[HSE06 on r2SCAN geometries] amorphous mixed oxide of indium, gallium and zinc in the atomic proportions 1:2:1, H atom (neighbours Ga at 1.58 Å (which has 3 O), Ga at 1.99 Å (3 O); nearest O at 2.66 and 2.67 Å) at an O vacancy holding one H (charge 0; as H on metal; the missing O was bonded to 2 Ga and 1 Zn; nearest metals Ga at 1.7 Å, Ga at 1.9 Å, Zn at 2.6 Å, Ga at 3.0 Å and Ga at 3.2 Å) (remark: not checked against measurements; a learned potential made the glass; it may ionize in a larger cell; this form is never the stable one in HSE06): isotropic ¹H hyperfine coupling = 24 MHz, principal ¹H hyperfine value (smallest in size) = 13.7 MHz, principal ¹H hyperfine value (middle in size) = 14.1 MHz, principal ¹H hyperfine value (largest in size) = 44.3 MHz
[r²SCAN] non-crystalline Ga-Zn oxide of metal composition Ga:Zn = 2:1, H atom (neighbours Zn at 1.66 Å (which has 3 O), Ga at 1.83 Å (4 O); nearest O at 2.40 and 2.54 Å) at an O vacancy holding one H (charge 0; as H on metal; the missing O was bonded to 2 Ga and 2 Zn; nearest metals Zn at 1.9 Å, Ga at 2.0 Å, Zn at 2.4 Å, Ga at 2.4 Å and Zn at 3.4 Å) (remark: not checked against measurements; a learned potential made the glass; it may ionize in a larger cell; this form is never the stable one in HSE06): isotropic ¹H hyperfine coupling = 66.3 MHz, principal ¹H hyperfine value (smallest in size) = 63.5 MHz, principal ¹H hyperfine value (middle in size) = 65.0 MHz, principal ¹H hyperfine value (largest in size) = 70.5 MHz
[LAK on r2SCAN geometries] amorphous InGaZnO4, H atom (neighbours Zn at 1.72 Å (which has 3 O), In at 1.99 Å (5 O); nearest O at 2.60 and 2.85 Å) at an O vacancy holding one H (charge 0; as H on metal; the missing O was bonded to 3 In and 1 Zn; nearest metals Zn at 1.8 Å, In at 2.2 Å, In at 2.4 Å, In at 2.4 Å and Ga at 3.7 Å) (remark: not checked against measurements; a learned potential made the glass; it may ionize in a larger cell; this form is never the stable one in HSE06): isotropic ¹H hyperfine coupling = 87 MHz, principal ¹H hyperfine value (smallest in size) = 81.0 MHz, principal ¹H hyperfine value (middle in size) = 82.0 MHz, principal ¹H hyperfine value (largest in size) = 99.0 MHz
[r²SCAN] amorphous mixed oxide of indium, gallium and zinc in the atomic proportions 1:1:2, H atom (neighbours Ga at 1.79 Å (which has 3 O), In at 1.92 Å (4 O); nearest O at 2.75 and 2.82 Å) at an O vacancy holding one H (charge 0; as H on metal; the missing O was bonded to 1 In, 1 Ga and 1 Zn; nearest metals In at 2.0 Å, Zn at 2.2 Å, Ga at 2.4 Å, Zn at 3.1 Å and Zn at 3.2 Å) (remark: not checked against measurements; a learned potential made the glass; it may ionize in a larger cell; this form is never the stable one in HSE06): isotropic ¹H hyperfine coupling = 19.5 MHz, principal ¹H hyperfine value (smallest in size) = 10.2 MHz, principal ¹H hyperfine value (middle in size) = 11.4 MHz, principal ¹H hyperfine value (largest in size) = 36.8 MHz
[HSE06 on r2SCAN geometries] amorphous In-Ga oxide (In:Ga = 1:2), H atom (neighbours Ga at 1.58 Å (which has 3 O), Ga at 2.13 Å (3 O); nearest O at 2.58 and 2.76 Å) at an O vacancy holding one H (charge 0; as H on metal; the missing O was bonded to 1 In and 2 Ga; nearest metals Ga at 1.8 Å, Ga at 1.9 Å, In at 2.5 Å, In at 3.3 Å and Ga at 3.4 Å) (remark: not checked against measurements; a learned potential made the glass; this form is never the stable one in HSE06): isotropic ¹H hyperfine coupling = 54.7 MHz, principal ¹H hyperfine value (smallest in size) = 45.1 MHz, principal ¹H hyperfine value (middle in size) = 45.7 MHz, principal ¹H hyperfine value (largest in size) = 73.5 MHz
[LAK on r2SCAN geometries] amorphous In-Ga-Zn oxide (In:Ga:Zn = 3:1:1), H atom (neighbours In at 1.72 Å (which has 4 O), In at 2.18 Å (4 O); nearest O at 2.11 and 2.61 Å) at an O vacancy with one H 2.4 Å away (charge 0; as H on metal; the missing O was bonded to 3 In and 1 Ga; the metals nearest to the vacant site are Ga at 1.6 Å, In at 2.3 Å, In at 2.5 Å, In at 3.6 Å and Ga at 3.8 Å) (remark: not checked against measurements; a learned potential made the glass; it may ionize in a larger cell; this form is never the stable one in HSE06): isotropic ¹H hyperfine coupling = 88.7 MHz, principal ¹H hyperfine value (smallest in size) = 86.5 MHz, principal ¹H hyperfine value (middle in size) = 87.3 MHz, principal ¹H hyperfine value (largest in size) = 92.3 MHz
[HSE06 on r2SCAN geometries] amorphous In-Ga oxide (In:Ga = 1:1), H atom (neighbours Ga at 1.63 Å (which has 3 O), In at 1.99 Å (4 O); nearest O at 2.45 and 2.65 Å) at an O vacancy holding one H (charge 0; as H on metal; the missing O was bonded to 1 In and 2 Ga; nearest metals In at 2.1 Å, Ga at 2.1 Å, Ga at 2.2 Å, Ga at 3.1 Å and In at 3.4 Å) (remark: not checked against measurements; a learned potential made the glass; this form is never the stable one in HSE06): isotropic ¹H hyperfine coupling = 19.6 MHz, principal ¹H hyperfine value (smallest in size) = 17.1 MHz, principal ¹H hyperfine value (middle in size) = 17.7 MHz, principal ¹H hyperfine value (largest in size) = 24.1 MHz
[r²SCAN] amorphous mixed oxide of indium, gallium and zinc in the atomic proportions 5:1:6, H atom (neighbours Zn at 1.72 Å (which has 3 O), Zn at 1.79 Å (3 O); nearest O at 2.59 and 2.70 Å) at an O vacancy holding one H (charge 0; as H on metal; the missing O was bonded to 1 In, 1 Ga and 2 Zn; nearest metals Ga at 1.6 Å, In at 2.0 Å, Zn at 2.6 Å, Zn at 2.7 Å and Zn at 2.7 Å) (remark: not checked against measurements; a learned potential made the glass; it may ionize in a larger cell; this form is never the stable one in HSE06): isotropic ¹H hyperfine coupling = 111 MHz, principal ¹H hyperfine value (smallest in size) = 107 MHz, principal ¹H hyperfine value (middle in size) = 109 MHz, principal ¹H hyperfine value (largest in size) = 118 MHz
[HSE06 on r2SCAN geometries] non-crystalline Ga-Zn oxide of metal composition Ga:Zn = 1:1, H atom (neighbours Ga at 1.63 Å (which has 3 O), Ga at 2.03 Å (3 O); nearest O at 2.85 and 2.93 Å) at an O vacancy holding one H (charge 0; as H on metal; the missing O was bonded to 3 Ga; nearest metals Ga at 1.9 Å, Ga at 2.0 Å, Ga at 2.4 Å, Zn at 2.9 Å and Zn at 3.4 Å) (remark: not checked against measurements; a learned potential made the glass; it may ionize in a larger cell; this form is never the stable one in HSE06): isotropic ¹H hyperfine coupling = -40.6 MHz, principal ¹H hyperfine value (smallest in size) = -7.3 MHz, principal ¹H hyperfine value (middle in size) = -57.1 MHz, principal ¹H hyperfine value (largest in size) = -57.4 MHz
[HSE06 on r2SCAN geometries] amorphous mixed oxide of indium, gallium and zinc in the atomic proportions 1:4:1, H atom (neighbours Ga at 1.82 Å (which has 4 O), Ga at 1.85 Å (5 O); nearest O at 2.64 and 2.69 Å) at an O vacancy holding one H (charge 0; as H on metal; the missing O was bonded to 2 Ga; nearest metals Ga at 1.7 Å, Ga at 2.1 Å, Ga at 2.7 Å, Zn at 2.8 Å and Zn at 3.1 Å) (remark: not checked against measurements; a learned potential made the glass; it may ionize in a larger cell; this form is never the stable one in HSE06): isotropic ¹H hyperfine coupling = 124 MHz, principal ¹H hyperfine value (smallest in size) = 116 MHz, principal ¹H hyperfine value (middle in size) = 117 MHz, principal ¹H hyperfine value (largest in size) = 137 MHz